DFT results

| Compound | Symmetry | Theory | Remark | Formation energy referenced to the I4̄ phases of CdIn₂Te₄ and CdGa₂Te₄ [meV/atom] |
|---|---|---|---|---|
| CdInGaTe4 | I-4 | RPBE | doubtful: it includes the strain energy of another functional's geometry | -0.437 |